1. Zn2TiGeN4 (I-4): r²SCAN volume per atom 11.7 Å³ per atom
2. Li-Ba-Mg compound Li3BaMg (I4mm, tetragonal): r²SCAN volume per atom 31.5 Å³ per atom
3. La3GdO4Cl4 (P4mm, tetragonal): r2SCAN+D3 volume per atom 18.8 Å³ per atom
4. Sn-Bi compound SnBi2 (R3m, rhombohedral): r²SCAN volume per atom 37.9 Å³ per atom